DFT results

niobium phosphide (No. 109), unsupported 0.67-nm-thick nanosheet with (100) faces, made, 4 atomic planes, ordered array of 2.6 O adatoms per nm² on the upper surface | r2SCAN (remark: magnetic here, unlike the bulk, perhaps spuriously) | relaxed d_1,2 (top layer = 1): 1.591 Å | relaxed d_2,3 (top layer = 1): 1.744 Å | relaxed d_3,4 (top layer = 1): 1.545 Å
cobalt (No. 225), unsupported 4-nm-thick nanosheet with (111) faces, made, 20-atomic-layer-thick film | PBEsol | relaxed d_1,2 (top layer = 1): 1.936 Å | relaxed d_2,3 (top layer = 1): 2.036 Å | relaxed d_3,4 (top layer = 1): 1.983 Å
OsSi (Pm-3m), free-standing 1.78 nm thick (111) film, 21 atomic layers, both faces Si-terminated | r2SCAN | relaxed d_1,2 (top layer = 1): 0.850 Å | relaxed d_2,3 (top layer = 1): 0.603 Å | relaxed d_3,4 (top layer = 1): 1.065 Å